Simulation summary

P6/mmm YCu5(10-10) on P4/nmm LaCuOSe(101); r2SCAN+rVV10 with HSE06 band edges (remark: this method failed a lab check: a barrier's change between two metals on one substrate); E_c − E_F at the interface 0.95 eV; E_F − E_v at the interface 1.67 eV
TiAl/ZnS(110) contact; r2SCAN with HSE06 band edges (remark: this method failed a lab check: a barrier's change between two contacts on one III–V crystal; this method failed a lab check: a barrier's change between two nitrides or other such compounds on Si or Ge); E_c − E_F at the interface 0.72 eV; E_F − E_v at the interface 2.63 eV
Ti(0001)/1L-WSe₂; r2SCAN+rVV10 with HSE06 band edges (remark: this method failed a lab check: a barrier's change between two contacts, against spectra); E_c − E_F at the interface 0.747 eV; E_F − E_v at the interface 1.002 eV
Sb₂Te(0001)/BaZnF₄(110); r2SCAN+rVV10 with HSE06 band edges (remark: this method failed a lab check: a barrier's change between two metals on one substrate); E_c − E_F at the interface 2.99 eV; E_F − E_v at the interface 4.18 eV
Th(100)/Zr₃GeO₈(001); r2SCAN+rVV10 with HSE06 band edges (remark: this method failed a lab check: a barrier's change between two metals on one substrate); E_c − E_F at the interface 1.55 eV; E_F − E_v at the interface 4.16 eV
TaSi₂(10-10)/CaZrO₃(001); r2SCAN+rVV10 with HSE06 band edges (remark: this method failed a lab check: a barrier's change between two metals on one substrate); E_c − E_F at the interface 1.33 eV; E_F − E_v at the interface 4.31 eV
Fd-3m ScNi2(110) on P212121 KAs(001); r2SCAN+rVV10 with HSE06 band edges (remark: this method failed a lab check: a barrier's change between two metals on one substrate); E_c − E_F at the interface 0.89 eV; E_F − E_v at the interface 0.46 eV
VN(100)/Nb₂O₅(100); r2SCAN+rVV10 with HSE06 band edges (remark: this method failed a lab check: a barrier's change between two metals on one substrate); E_c − E_F at the interface 0.27 eV; E_F − E_v at the interface 3.83 eV
MoB(001)/cubic BN(100); r2SCAN+rVV10 with HSE06 band edges (remark: this method failed a lab check: a barrier's change between two metals on one substrate); E_c − E_F at the interface 3.51 eV; E_F − E_v at the interface 2.28 eV
Fd-3m YIr2(110) on Pnma Rb2ZnCl4(010); r2SCAN+rVV10 with HSE06 band edges (remark: this method failed a lab check: a barrier's change between two metals on one substrate); E_c − E_F at the interface 1.88 eV; E_F − E_v at the interface 4.08 eV
Nb₄O₅(100)/BeO(11-20); r2SCAN+rVV10 with HSE06 band edges (remark: this method failed a lab check: a barrier's change between two metals on one substrate); E_c − E_F at the interface 4.88 eV; E_F − E_v at the interface 4.71 eV
Im-3m Nb(110) on P63/mmc WS2(0001); r2SCAN+rVV10 with HSE06 band edges (remark: this method failed a lab check: a barrier's change between two metals on one substrate); E_c − E_F at the interface 0.63 eV; E_F − E_v at the interface 0.87 eV
HfSiO₄(101) (zircon structure) covered by Rh(111); r2SCAN+rVV10 with HSE06 band edges; E_c − E_F at the interface 4.22 eV
RhSn₂/Si(100) contact; r2SCAN with HSE06 band edges (remark: this method failed its lab check); E_c − E_F at the interface 0.65 eV; E_F − E_v at the interface 0.47 eV
Pd₃B/c-BN(110) contact; r2SCAN with HSE06 band edges (remark: this method failed its lab check); E_c − E_F at the interface 2.51 eV; E_F − E_v at the interface 3.27 eV
MgTiO₃(0001) (ilmenite structure) covered by Pb(001); r2SCAN+rVV10 with HSE06 band edges; E_c − E_F at the interface 1.99 eV